| compound | space group | theory | result | experiment |
|---|---|---|---|---|
| Ni2MnO4 | #15 | r2SCAN+U | mass density 5.50 g/cm³; E_hull (compound itself excluded from the hull) 179 meV atom⁻¹ | - |
| K2CN2 | #12 | DFT (r2SCAN) | mass density 2.19 g/cm³; cohesive energy per atom 4.38 eV/atom | - |
| TiTaCo4Al2 | #123 | DFT (r2SCAN) | mass density 8.53 g/cm³; cohesive energy per atom 5.39 eV/atom; density of states at the Fermi level 0.335 per eV per atom | - |
| LaNi3B2 | #191 | DFT (r2SCAN) | mass density 7.94 g/cm³; E_hull (compound itself excluded from the hull) 157 meV atom⁻¹; cohesive energy per atom 5.36 eV/atom; density of states at the Fermi level 0.79 per eV per atom | - |
| CaFe3O4 | #131 | DFT (PBE) | mass density 5.19 g/cm³; E_hull (compound itself excluded from the hull) 106 meV atom⁻¹; cohesive energy per atom 5.12 eV/atom; density of states at the Fermi level 0.34 per eV per atom | - |
| SnAs2Te4 | #160 | r2SCAN+rVV10 | mass density 6.31 g/cm³; E_hull (compound itself excluded from the hull) 25 meV atom⁻¹; cohesive energy per atom 2.86 eV/atom; density of states at the Fermi level 0.04 per eV per atom | - |
| Cs2FeCl5 | P4/mmm | r2SCAN+U+rVV10 | mass density 3.20 g/cm³ | - |
| Ba2NdZn6 | #74 | DFT (r2SCAN) | mass density 6.20 g/cm³; E_hull (compound itself excluded from the hull) 46 meV atom⁻¹; density of states at the Fermi level 0.63 per eV per atom | - |
| NaCuFe2S4 | #8 | DFT (r2SCAN) | mass density 3.09 g/cm³; E_hull (compound itself excluded from the hull) 39 meV atom⁻¹; cohesive energy per atom 3.95 eV/atom | - |
| Cs3Sb2I9 | #164 | r2SCAN+rVV10 | mass density 4.70 g/cm³; E_hull (compound itself excluded from the hull) -46 meV atom⁻¹; cohesive energy per atom 2.53 eV/atom | - |
| LiLu5Ti2O12 | Cc | r2SCANh | mass density 8.52 g/cm³ | - |
| Ba2CdTeO6 | R-3 | DFT (PBE) | mass density 6.68 g/cm³; E_hull (compound itself excluded from the hull) -51 meV atom⁻¹; cohesive energy per atom 4.47 eV/atom | - |
| Cs2AgScF6 | #123 | DFT (r2SCAN) | mass density 4.75 g/cm³; E_hull (compound itself excluded from the hull) 32 meV atom⁻¹ | - |
| MnFeIr4 | #47 | DFT (r2SCAN) | mass density 17.76 g/cm³; cohesive energy per atom 6.20 eV/atom; density of states at the Fermi level 0.972 per eV per atom | - |
| IrAu3Zn4 | #146 | DFT (r2SCAN) | mass density 14.06 g/cm³; E_hull (compound itself excluded from the hull) 43 meV atom⁻¹; cohesive energy per atom 3.10 eV/atom; density of states at the Fermi level 0.36 per eV per atom | - |
| MnNb3S6 | #182 | DFT (r2SCAN) | mass density 4.73 g/cm³; E_hull (compound itself excluded from the hull) -25 meV atom⁻¹; cohesive energy per atom 5.35 eV/atom; density of states at the Fermi level 0.33 per eV per atom | density 4.78 g/cm³ (X-ray) |
| RbLiMoO4 | Cc | DFT (r2SCAN) | mass density 3.25 g/cm³; E_hull (compound itself excluded from the hull) -13 meV atom⁻¹; cohesive energy per atom 5.07 eV/atom | - |
| Na2BaZnAs2 | #26 | DFT (r2SCAN) | mass density 4.21 g/cm³; E_hull (compound itself excluded from the hull) 3 meV atom⁻¹; cohesive energy per atom 2.71 eV/atom | - |
| LiCu3ZrS4 | #215 | DFT (PBE) | mass density 3.87 g/cm³; E_hull (compound itself excluded from the hull) 24 meV atom⁻¹; cohesive energy per atom 4.23 eV/atom | - |
| MnCrTeSeI | #62 | r2SCAN+rVV10 | mass density 5.62 g/cm³; cohesive energy per atom 3.45 eV/atom | - |
| PbBiFeTiO6 | #44 | r2SCAN+U | mass density 7.65 g/cm³; E_hull (compound itself excluded from the hull) 19 meV atom⁻¹ | - |
| BaSrBe4P4 | #65 | DFT (r2SCAN) | mass density 3.65 g/cm³; E_hull (compound itself excluded from the hull) 5 meV atom⁻¹; cohesive energy per atom 4.10 eV/atom | - |
| KLi3S2 | #129 | r2SCAN+rVV10 | mass density 1.89 g/cm³; E_hull (compound itself excluded from the hull) 11 meV atom⁻¹; cohesive energy per atom 3.45 eV/atom | - |
| Sc3HgN | #221 | DFT (r2SCAN) | mass density 6.70 g/cm³; cohesive energy per atom 4.71 eV/atom; density of states at the Fermi level 0.16 per eV per atom | - |